First-principles data

| Formula | Space group | Functional | Shear modulus [GPa] | Young's modulus [GPa] |
|---|---|---|---|---|
| LiAl(CO3)2·10H2O | P-1 | r2SCAN+rVV10 | 12.4 | 32.4 |